{"compound": "reactant complex in the gas-phase reaction of HCl with Si(O)(OSiH3)2 to give SiCl(OH)(OSiH3)2", "system": "singlet; second reactant: a molecular model of a silanone, which is an Si=O; surface modeled: silica", "method": "ωB97X-D3(BJ)", "H-Cl distance (bond that the reaction breaks) [Å]": 1.34, "H-Cl Mayer bond order (bond that the reaction breaks)": 0.86, "H-O distance (bond that the reaction forms) [Å]": 1.62, "H-O Mayer bond order (bond that the reaction forms)": 0.11, "Si-Cl distance (bond that the reaction forms) [Å]": 3.72, "Si-Cl Mayer bond order (bond that the reaction forms)": 0.04}
{"compound": "the reactant complex of the gas-phase protolysis BCl3 + H2O2 → BCl2OOH + HCl", "system": "singlet", "method": "ωB97X-D3(BJ)", "H-Cl distance (bond that the reaction forms) [Å]": 2.22, "H-Cl Mayer bond order (bond that the reaction forms)": 0.10}